Computed values

Crystal; Symmetry; System; Functional; Remark; Cell volume per atom [Å3/atom]
Zn2MnPN4; #38; -; PBEsol; -; 10.5
C7H4Br2S; #11; -; r2SCAN+D3(BJ); -; 13.9
Zr2WTi2C5; #166; R-3m ordering, 25% unlike pairs; PET-MAD-S 1.6 (machine-learned potential); -; 11.3
InPd6Te; #123; uniaxial strain ε = +1% along [110]; r2SCAN+SOC; -; 16.3
TaW2; #194; -; SevenNet-0 (machine-learned potential); -; 17.4
Pd6NiBi; #123; -; LDA; -; 14.8
RbSeO2F; #11; -; PBEsol; -; 20.0
Ru3Pt2Ag; #8; -; PBEsol; -; 14.4
Nb3VSe8; #187; -; LDA; doubtful; 19.8
TmMg3; #221; -; r2SCAN; -; 25.8
BeMg4Se3Te2; #44; -; PBEsol; -; 26.7
Cs2SnCl2At2; #139; at p = 0.5 GPa; r2SCAN; -; 42.8
KNa2VO4; #121; -; PBEsol; -; 15.0
TlCu2BiCl6; R-3; -; r2SCAN; -; 29.6
Hg4SSe2Te; #121; -; PET-MAD-S 1.6 (machine-learned potential); -; 30.2
SrZrN2; #122; at p = 4.5 GPa; PBEsol; -; 16.3
ScPb2TaO6; P4/mmm; -; PET-MAD-S 1.6 (machine-learned potential); -; 13.4
Sn5C4O; #166; -; r2SCAN; -; 14.0
TaIrCo4; #216; -; r2SCAN; doubtful; 12.3
TaMoCo5Pt; #38; -; PBEsol; -; 12.0
α-CO; P213; at 0.5 GPa; HSE06+D3; -; 19.9
Sr2AuIn; #38; -; r2SCAN+SOC; -; 32.5
VSn3SSe7; #156; -; r2SCAN+D3(BJ); -; 24.4
MnFe2Co4Ni2; P3m1; -; PBEsol; doubtful; 10.4
Mo5Re; #12; -; MACE-MPA-0 (machine-learned potential); -; 15.5
ScSiNO2; #74; -; HSE06; -; 8.8
Ta2Nb2Ru5; #71; -; HSE12; -; 15.3
C30H20; P-1; at 1 GPa; rVV10; -; 9.0
Zr3Nb3Ir2; #25; -; CHGNet 0.3.0 (machine-learned potential); -; 18.6
LaCe2Sn3Bi6; C2/m; -; PBEsol; -; 28.0
Ca3Ta2O3S4; #173; -; r2SCAN; -; 18.6
IrAgZnGa; #216; -; PET-OMat-S (machine-learned potential); -; 15.2